DFT results

Crystal; System; Method; Pull-back force on SiCl at 129.84 fs [eV/Å]
H-capped Si(111) (one H per first-layer Si) functionalized with 5.2 Cl per nm² by displacement of H; recoil ejection of SiCl from the surface, single trajectory, recoil energy 8.998 eV, whole SiCl group kicked along the outward surface normal, 3 Si–Si bonds to the surface, group's Si atom 2.07 Å below the topmost atom, 1.15 nm² cell, 0 K; r²SCAN molecular dynamics; 0.33